Computed values

Calculations on the S(O)–Zn(Ga) pair in monoclinic gallium(III) oxide (charge 0, spin 1/2, on the Ga site with 4 O at a mean 1.84 Å and the O site with 3 Ga at a mean 1.91 Å, about Cs symmetry, nucleus: O with 4 Ga at 1.88 to 2.10 Å, 2.96 Å from the atom with the most spin, mean of 2 alike) with DD-PBE0 on HSE06 geometries (remark: this charge is never the stable one) yield a Fermi contact hyperfine coupling a_iso of ¹⁷O of -3.60 MHz, an anisotropic part b of the ¹⁷O hyperfine interaction (A∥ = a_iso + 2b) of -3.43 MHz, a ¹⁷O NQCC of -2.65 MHz and a Voronoi spin population of the atom of 0.019 electrons.
With PBEsol on HSE06 geometries, we obtain for the Zn(Al)–H(i) pair in α-aluminum oxide (charge -1, spin 1/2, about C3 symmetry, nucleus: O with 3 Al at 1.81 to 1.91 Å and 1 Zn at 1.99 Å, 2.11 Å from the atom with the most spin, mean of 3 alike) (remark: this charge is never the stable one) a Fermi contact hyperfine coupling a_iso of ¹⁷O of -40.3 MHz, an anisotropic part b of the ¹⁷O hyperfine interaction (A∥ = a_iso + 2b) of -10.7 MHz, a ¹⁷O NQCC of 1.92 MHz and a Voronoi spin population of the atom of 0.061 electrons.